{"formula": "triclinic C8H6I4", "sg": "P-1, No. 2", "case": "under an applied pressure of 4.5 GPa", "xc": "r²SCAN+D3(BJ)", "lattice constant a [Å]": 4.037, "lattice constant b [Å]": 7.328, "lattice constant c [Å]": 8.811, "density [g/cm³]": 4.101, "mean distance to the nearest neighbour [Å]": 1.383, "shortest distance from H to its first shell of neighbours [Å]": 1.080}
{"formula": "monoclinic C13H10N4Te5", "sg": "C2, No. 5", "xc": "HSE06+D3", "theoretical band gap [eV]": 1.97}
{"formula": "monoclinic C4H4N6S2", "sg": "C2/c, No. 15", "case": "under an applied pressure of 8 GPa", "xc": "HLE16", "remark": "doubtful", "mean electron mass [electron masses]": 4.54}
{"formula": "trigonal RbMgCrCl6", "sg": "P312, No. 149", "case": "antiferromagnetic order between adjacent (0001) planes", "xc": "B3LYP", "net moment [μB per atom]": 0.00}
{"formula": "RhNiCuAl", "sg": "Pmmm", "xc": "WC", "density of states within about 0.2 eV of the Fermi level [states/eV per atom]": 0.424, "mean Fermi velocity [10⁵ m/s]": 3.437}
{"formula": "cubic VRuCoGa", "sg": "F-43m, No. 216", "xc": "SevenNet-l3i5 (machine-learned potential)", "volume [Å³ per atom]": 12.9}
{"formula": "C6H5BrN2", "sg": "P-1", "xc": "DD-RSH-CAM", "theoretical smallest direct gap [eV]": 4.664}
{"formula": "Cd4MgSTe4", "sg": "R3m", "xc": "DFT (PBEsol)", "remark": "without LO-TO splitting", "top optical phonon [cm⁻¹]": 277}
{"formula": "TaHf7N4", "sg": "P3m1", "xc": "hybrid DFT (HSE06)", "theoretical band gap [eV]": 0.00}
{"formula": "orthorhombic Li2CdSiS2Se2", "sg": "Fmm2, No. 42", "xc": "DFT-LDA", "theoretical smallest direct gap [eV]": 1.947}
{"formula": "orthorhombic Ni3Cu2Ga", "sg": "Cmmm, No. 65", "case": "+2% strain applied along the [001] axis", "xc": "MACE-MPA-0 (machine-learned potential)", "energy relative to the unstrained cell [meV/atom]": 1.197, "uniaxial stress, positive in tension [GPa]": 1.687}
{"formula": "trigonal HfMoS2Te2", "sg": "P3m1, No. 156", "xc": "rVV10", "remark": "doubtful: the average over energy may be far from the value at the Fermi level itself, and can even change the other way", "density of states within about 0.2 eV of the Fermi level [states/eV per atom]": 0.450}
{"formula": "rhombohedral Ga4AlN2As3", "sg": "R3m, No. 160", "xc": "hybrid DFT (HSE06)", "theoretical band gap [eV]": 0.00}
{"formula": "orthorhombic PtBiSe", "sg": "Pmn21, No. 31", "xc": "rSCAN", "remark": "doubtful: it includes the strain energy of another functional's geometry", "energy of formation [eV per atom]": -0.36}
{"formula": "K2MnGeF6", "sg": "R-3", "case": "-1% biaxial strain in the (0001) plane", "xc": "hybrid DFT (HSE06)", "theoretical band gap [eV]": 4.20}
{"formula": "Ag", "sg": "Fm-3m", "experiment": "bulk modulus = 104 GPa (fcc)", "xc": "PET-MAD-S 1.6 (machine-learned potential)", "bulk modulus [GPa]": 84}